Benchmark for tetragonal Mn3Ge (I4/mmm)

Net moment: calculated: DFT (r2SCAN) 0.292 μB/atom; DFT (PBE) 0.242 μB/atom | measured: 0.23 μB (saturation moment per atom, D0_22, 298 K, composition Mn3.4Ge)